{"compound": "amorphous In-Ga-Zn oxide (In:Ga:Zn = 3:1:2)", "system": "O atom (bonded to 1 In, 1 Ga and 1 Zn; 3.45 Å from the defect) at interstitial H (charge +1; as a hydroxyl; nearest metals Zn at 2.4 Å, In at 2.5 Å, In at 2.7 Å, Ga at 3.0 Å and In at 3.0 Å)", "method": "r²SCAN", "remark": "not checked against measurements; a learned potential made the glass; without the cell's charged background, about 0.2 eV higher per unit of positive charge; with the core hole its sign may differ", "initial-state ΔBE(O 1s) vs. the O mean in the defect-free film [eV]": 0.21, "initial-state oxygen 1s core-electron binding energy minus that of the same atom without the defect [eV]": -0.01}
{"compound": "amorphous mixed oxide of indium, gallium and zinc in the atomic proportions 1:1:2", "system": "O atom (bonded to 1 In, 1 Ga and 1 Zn; 2.49 Å from the defect) at an O vacancy holding one H (charge +1; as H on metal; the missing O was bonded to 1 In, 1 Ga and 1 Zn; nearest metals Ga at 1.6 Å, In at 2.1 Å, Zn at 2.4 Å, Zn at 3.2 Å and Zn at 3.3 Å)", "method": "r²SCAN", "remark": "not checked against measurements; a learned potential made the glass; without the cell's charged background, about 0.2 eV higher per unit of positive charge; with the core hole its sign may differ", "initial-state ΔBE(O 1s) vs. the O mean in the defect-free film [eV]": 0.18, "initial-state oxygen 1s core-electron binding energy minus that of the same atom without the defect [eV]": 0.51}
{"compound": "amorphous In-Ga-Zn oxide (In:Ga:Zn = 1:1:4)", "system": "O atom (neighbours Zn at 1.92 Å (which has 4 O), Zn at 2.00 Å (4 O), Zn at 2.01 Å (4 O), Zn at 2.05 Å (4 O); 2.42 Å from the defect) at an O vacancy (charge +2; the missing O was bonded to 1 Ga and 3 Zn; nearest metals Zn at 2.2 Å, Zn at 2.4 Å, Ga at 2.4 Å, Zn at 2.6 Å and Ga at 3.1 Å)", "method": "r²SCAN", "remark": "not checked against measurements; a learned potential made the glass; without the cell's charged background, about 0.2 eV higher per unit of positive charge; with the core hole its sign may differ", "initial-state ΔBE(O 1s) vs. the O mean in the defect-free film [eV]": 0.64, "initial-state oxygen 1s core-electron binding energy minus that of the same atom without the defect [eV]": 0.56}
{"compound": "amorphous-phase InGaZnO4", "system": "O atom (bonded to 2 In and 2 Zn; 3.23 Å from the defect) at interstitial H (charge -1; as a hydroxyl; nearest metals Ga at 2.4 Å, In at 2.5 Å, In at 2.7 Å, In at 2.9 Å and In at 3.1 Å)", "method": "r²SCAN", "remark": "not checked against measurements; a learned potential made the glass; metals trap two of the electrons, and in HSE06 such forms are almost never as stable as charge +1; includes a lasting rearrangement of the glass; without the cell's charged background, about 0.2 eV higher per unit of positive charge; with the core hole its sign may differ", "initial-state ΔBE(O 1s) vs. the O mean in the defect-free film [eV]": -0.01, "initial-state oxygen 1s core-electron binding energy minus that of the same atom without the defect [eV]": -0.09}
{"compound": "amorphous In-Ga-Zn oxide (In:Ga:Zn = 2:1:3)", "system": "O atom (bonded to 4 In; 3.93 Å from the defect) at an O vacancy (charge 0; the missing O was bonded to 1 In, 1 Ga and 2 Zn; nearest metals Ga at 1.7 Å, In at 1.9 Å, Zn at 2.0 Å, Zn at 2.6 Å and Ga at 2.8 Å)", "method": "r²SCAN", "remark": "not checked against measurements; a learned potential made the glass; it may ionize in a larger cell; with the core hole its sign may differ", "initial-state ΔBE(O 1s) vs. the O mean in the defect-free film [eV]": -0.06, "initial-state oxygen 1s core-electron binding energy minus that of the same atom without the defect [eV]": -0.12}
{"compound": "amorphous In-Ga-Zn oxide (In:Ga:Zn = 10:1:1)", "system": "O atom (bonded to 4 In; 2.85 Å from the defect) at an O vacancy holding one H (charge -1; as H on metal; the missing O was bonded to 4 In; nearest metals In at 2.2 Å, In at 2.2 Å, In at 2.2 Å, In at 2.3 Å and In at 3.6 Å)", "method": "r²SCAN", "remark": "not checked against measurements; a learned potential made the glass; it may ionize in a larger cell; metals trap two of the electrons, and in HSE06 such forms are almost never as stable as charge +1; without the cell's charged background, about 0.2 eV higher per unit of positive charge; with the core hole its sign may differ", "initial-state ΔBE(O 1s) vs. the O mean in the defect-free film [eV]": 0.25, "initial-state oxygen 1s core-electron binding energy minus that of the same atom without the defect [eV]": -0.03}
{"compound": "amorphous mixed oxide of indium, gallium and zinc in the atomic proportions 5:1:6", "system": "O atom (bonded to 2 In and 2 Zn; 3.07 Å from the defect) at an O vacancy holding one H (charge -1; as H on metal; the missing O was bonded to 2 In and 2 Zn; nearest metals In at 1.6 Å, In at 1.9 Å, In at 2.5 Å, Zn at 2.5 Å and Zn at 2.8 Å)", "method": "r²SCAN", "remark": "not checked against measurements; a learned potential made the glass; it may ionize in a larger cell; metals trap two of the electrons, and in HSE06 such forms are almost never as stable as charge +1; includes a lasting rearrangement of the glass; without the cell's charged background, about 0.2 eV higher per unit of positive charge; with the core hole its sign may differ", "initial-state ΔBE(O 1s) vs. the O mean in the defect-free film [eV]": 0.18, "initial-state oxygen 1s core-electron binding energy minus that of the same atom without the defect [eV]": 0.11}
{"compound": "amorphous mixed oxide of indium, gallium and zinc in the atomic proportions 4:1:1", "system": "O atom (bonded to 3 In; to 4 In without the defect; 3.24 Å from the defect) at an O vacancy holding two H (charge +2; as one H on metal and a hydroxyl; the missing O was bonded to 3 In and 1 Ga; nearest metals In at 2.2 Å, In at 2.2 Å, In at 2.3 Å, Ga at 2.4 Å and In at 3.1 Å)", "method": "r²SCAN", "remark": "not checked against measurements; a learned potential made the glass; without the cell's charged background, about 0.2 eV higher per unit of positive charge; with the core hole its sign may differ", "initial-state ΔBE(O 1s) vs. the O mean in the defect-free film [eV]": -0.22, "initial-state oxygen 1s core-electron binding energy minus that of the same atom without the defect [eV]": 0.05}
{"compound": "amorphous mixed oxide of indium, gallium and zinc in the atomic proportions 2:3:1", "system": "O atom (bonded to 1 In and 2 Ga; 2.84 Å from the defect) at an O vacancy (charge 0; the missing O was bonded to 1 In, 1 Ga and 1 Zn; nearest metals Ga at 1.4 Å, Zn at 2.0 Å, In at 2.0 Å, In at 3.3 Å and Zn at 3.4 Å)", "method": "r²SCAN", "remark": "not checked against measurements; a learned potential made the glass; with the core hole its sign may differ", "initial-state ΔBE(O 1s) vs. the O mean in the defect-free film [eV]": 0.24, "initial-state oxygen 1s core-electron binding energy minus that of the same atom without the defect [eV]": -0.06}
{"compound": "amorphous In-Zn oxide (In:Zn = 1:5)", "system": "O atom (bonded to 4 Zn; 3.47 Å from the defect) at interstitial H (charge +1; as a hydroxyl; nearest metals Zn at 2.4 Å, Zn at 2.5 Å, Zn at 2.6 Å, Zn at 2.6 Å and Zn at 2.7 Å)", "method": "r²SCAN", "remark": "not checked against measurements; a learned potential made the glass; includes a lasting rearrangement of the glass; without the cell's charged background, about 0.2 eV higher per unit of positive charge; with the core hole its sign may differ", "initial-state ΔBE(O 1s) vs. the O mean in the defect-free film [eV]": -0.01, "initial-state oxygen 1s core-electron binding energy minus that of the same atom without the defect [eV]": 0.34}
{"compound": "amorphous In-Zn-O with In:Zn = 1:2", "system": "O atom (bonded to 2 In and 2 Zn; 3.07 Å from the defect) (the higher in shift of 2 such) at interstitial H (charge -1; as a hydroxyl; nearest metals Zn at 2.4 Å, In at 2.4 Å, In at 2.8 Å, Zn at 3.0 Å and In at 3.0 Å)", "method": "r²SCAN", "remark": "not checked against measurements; a learned potential made the glass; it may ionize in a larger cell; metals trap two of the electrons, and in HSE06 such forms are almost never as stable as charge +1; without the cell's charged background, about 0.2 eV higher per unit of positive charge; with the core hole its sign may differ", "initial-state ΔBE(O 1s) vs. the O mean in the defect-free film [eV]": 0.28, "initial-state oxygen 1s core-electron binding energy minus that of the same atom without the defect [eV]": -0.07}
{"compound": "amorphous mixed oxide of indium, gallium and zinc in the atomic proportions 4:2:3", "system": "O atom (bonded to 1 In, 1 Ga and 1 Zn; 3.55 Å from the defect) at an O vacancy (charge 0; the missing O was bonded to 2 In and 1 Ga; nearest metals Ga at 1.4 Å, In at 1.8 Å, In at 2.3 Å, Zn at 2.7 Å and Zn at 3.4 Å)", "method": "r²SCAN", "remark": "not checked against measurements; a learned potential made the glass; with the core hole its sign may differ", "initial-state ΔBE(O 1s) vs. the O mean in the defect-free film [eV]": 0.12, "initial-state oxygen 1s core-electron binding energy minus that of the same atom without the defect [eV]": -0.03}
{"compound": "amorphous mixed oxide of indium, gallium and zinc in the atomic proportions 1:3:2", "system": "O atom (bonded to 2 Ga and 1 Zn; 3.31 Å from the defect) at an O vacancy holding two H (charge +2; as one H on metal and a hydroxyl; the missing O was bonded to 1 Ga and 3 Zn; nearest metals Ga at 1.7 Å, Zn at 2.1 Å, Zn at 2.2 Å, Zn at 2.7 Å and Ga at 3.0 Å)", "method": "r²SCAN", "remark": "not checked against measurements; a learned potential made the glass; includes a lasting rearrangement of the glass; without the cell's charged background, about 0.2 eV higher per unit of positive charge; with the core hole its sign may differ", "initial-state ΔBE(O 1s) vs. the O mean in the defect-free film [eV]": -0.54, "initial-state oxygen 1s core-electron binding energy minus that of the same atom without the defect [eV]": -0.09}
{"compound": "amorphous Ga-Zn-O with Ga:Zn = 1:5", "system": "O atom (bonded to 1 Ga and 2 Zn; 3.03 Å from the defect) at an O vacancy (charge 0; the missing O was bonded to 4 Zn; nearest metals Zn at 1.6 Å, Zn at 1.7 Å, Zn at 1.7 Å, Zn at 1.9 Å and Zn at 3.7 Å)", "method": "r²SCAN", "remark": "not checked against measurements; a learned potential made the glass; with the core hole its sign may differ", "initial-state ΔBE(O 1s) vs. the O mean in the defect-free film [eV]": 0.02, "initial-state oxygen 1s core-electron binding energy minus that of the same atom without the defect [eV]": 0.14}
{"compound": "amorphous mixed oxide of indium, gallium and zinc in the atomic proportions 1:4:1", "system": "O atom (bonded to 1 In and 2 Ga; 3.48 Å from the defect) at interstitial H (charge +1; as a hydroxyl; nearest metals In at 2.5 Å, In at 2.7 Å, Ga at 3.0 Å, In at 3.2 Å and In at 3.3 Å)", "method": "r²SCAN", "remark": "not checked against measurements; a learned potential made the glass; without the cell's charged background, about 0.2 eV higher per unit of positive charge; with the core hole its sign may differ", "initial-state ΔBE(O 1s) vs. the O mean in the defect-free film [eV]": 0.28, "initial-state oxygen 1s core-electron binding energy minus that of the same atom without the defect [eV]": 0.10}
{"compound": "amorphous Ga-Zn oxide (Ga:Zn = 1:1)", "system": "O atom (bonded to 2 Ga and 1 Zn; 2.97 Å from the defect) at an O vacancy holding one H (charge -1; as H on metal; the missing O was bonded to 2 Ga and 2 Zn; nearest metals Zn at 1.9 Å, Ga at 2.1 Å, Ga at 2.1 Å, Zn at 2.2 Å and Zn at 3.2 Å)", "method": "r²SCAN", "remark": "not checked against measurements; a learned potential made the glass; metals trap two of the electrons, and in HSE06 such forms are almost never as stable as charge +1; without the cell's charged background, about 0.2 eV higher per unit of positive charge; with the core hole its sign may differ", "initial-state ΔBE(O 1s) vs. the O mean in the defect-free film [eV]": -0.46, "initial-state oxygen 1s core-electron binding energy minus that of the same atom without the defect [eV]": -0.51}
{"compound": "amorphous mixed oxide of indium, gallium and zinc in the atomic proportions 2:1:1", "system": "O atom (bonded to 2 In and 2 Zn; 3.91 Å from the defect) at an O vacancy holding one H (charge +1; as H on metal; the missing O was bonded to 2 In and 1 Ga; nearest metals In at 2.1 Å, In at 2.4 Å, Zn at 2.6 Å, Ga at 2.7 Å and Zn at 3.1 Å)", "method": "r²SCAN", "remark": "not checked against measurements; a learned potential made the glass; without the cell's charged background, about 0.2 eV higher per unit of positive charge; with the core hole its sign may differ", "initial-state ΔBE(O 1s) vs. the O mean in the defect-free film [eV]": -0.30, "initial-state oxygen 1s core-electron binding energy minus that of the same atom without the defect [eV]": 0.14}
{"compound": "amorphous mixed oxide of indium, gallium and zinc in the atomic proportions 2:1:2", "system": "O atom (neighbours Ga at 1.81 Å (which has 4 O), Ga at 1.85 Å (4 O), Zn at 1.95 Å (4 O)), melt-quench model no. 1, without defects", "method": "r²SCAN", "remark": "not checked against measurements; a learned potential made the glass", "initial-state ΔBE(O 1s) vs. the O mean in the defect-free film [eV]": 0.07}
{"compound": "amorphous In-Ga oxide (In:Ga = 1:1)", "system": "O atom (bonded to 1 In and 2 Ga; 3.17 Å from the defect) at an O vacancy (charge +2; the missing O was bonded to 2 In and 1 Ga; nearest metals In at 2.1 Å, Ga at 2.5 Å, In at 2.6 Å, In at 3.2 Å and In at 3.3 Å)", "method": "r²SCAN", "remark": "not checked against measurements; a learned potential made the glass; includes a lasting rearrangement of the glass; without the cell's charged background, about 0.2 eV higher per unit of positive charge; with the core hole its sign may differ", "initial-state ΔBE(O 1s) vs. the O mean in the defect-free film [eV]": 0.55, "initial-state oxygen 1s core-electron binding energy minus that of the same atom without the defect [eV]": 0.35}